Computed values

| Crystal | Space group | Case | Functional | Result |
|---|---|---|---|---|
| L21 NbFe2Al | - | (110) biaxial strain, ε = -1% | PBEsol | lowest optical phonon at the zone centre (negative if imaginary) 237.4 cm⁻¹ |
| tetragonal ordered In0.8Al0.2P0.8As0.2 | I-4m2, tetragonal | at 1 GPa | r2SCAN | lowest optical phonon at the zone centre (negative if imaginary) 49.17 cm⁻¹ |
| Cs3RbCu2P2 | Pm | - | PBEsol | lowest optical phonon at the zone centre (negative if imaginary) 37.94 cm⁻¹ |
| trigonal Rb2TeO3 (rubidium tellurite) | P321, trigonal | - | r2SCAN | lowest optical phonon at the zone centre (negative if imaginary) 60.62 cm⁻¹; mean electronic relative permittivity 2.692; long-wavelength refractive index (mean over directions) 1.641; birefringence (extraordinary less ordinary index) -0.043 |
| triclinic ordered TiSnTe1.5S0.5Se2 | P1, triclinic | +3.6% [010]/[001] shear strain | SevenNet-l3i5 (machine-learned potential) | lowest optical phonon at the zone centre (negative if imaginary) 13.16 cm⁻¹ |
| trigonal FeCo4Pd | P3m1, trigonal | - | r2SCAN | lowest optical phonon at the zone centre (negative if imaginary) -60.32 cm⁻¹ |
| BaAgGa3 | I4mm | +2.4% biaxial strain in the (001) plane, other dimensions held | MACE-MPA-0 (machine-learned potential) | lowest optical phonon at the zone centre (negative if imaginary) 56.99 cm⁻¹ |
| In4PAs2Sb | R3m | - | r2SCAN | lowest optical phonon at the zone centre (negative if imaginary) 31.79 cm⁻¹; mean lattice thermal conductivity at 300 K 12.87 W/(m K); lattice thermal conductivity across the c axis at 300 K 14.14 W/(m K); mean lattice thermal conductivity at 300 K with a single isotope of each element 12.91 W/(m K) |
| cubic NaBaHgBi | F-43m, cubic | - | PET-MAD-S 1.6 (machine-learned potential) | lowest optical phonon at the zone centre (negative if imaginary) 40.45 cm⁻¹ |
| wolframite-type scandium tantalate | P2/c, monoclinic | - | r²SCAN+D3(BJ) | lowest optical phonon at the zone centre (negative if imaginary) 116.9 cm⁻¹; mean electronic relative permittivity 4.664; long-wavelength refractive index (mean over directions) 2.160 |
| cubic IrNiCuAl | F-43m, cubic | - | r2SCAN | lowest optical phonon at the zone centre (negative if imaginary) 174.6 cm⁻¹ |
| hcp iridium | - | (11-20) biaxial strain, ε = +1.2% | PET-OMat-S (machine-learned potential) | lowest optical phonon at the zone centre (negative if imaginary) 100.3 cm⁻¹ |
| trigonal Ga2AlBSb4 | P3m1, trigonal | +2% (0001) biaxial strain, out-of-plane dimension fixed | PBEsol | lowest optical phonon at the zone centre (negative if imaginary) 37.45 cm⁻¹ |
| chalcopyrite silver indium selenide | I-42d, tetragonal | +1.5% (110) biaxial strain, out-of-plane dimension fixed | HSE06 | lowest optical phonon at the zone centre (negative if imaginary) 33.84 cm⁻¹ |
| orthorhombic ordered AlP0.8Sb0.2 | Imm2, orthorhombic | - | PET-OMAD-S (machine-learned potential) | lowest optical phonon at the zone centre (negative if imaginary) 68.99 cm⁻¹ |
| rhombohedral ordered Si2.5Ge1.5C | R3m, rhombohedral | at 4 GPa | r2SCAN | lowest optical phonon at the zone centre (negative if imaginary) 67.27 cm⁻¹ |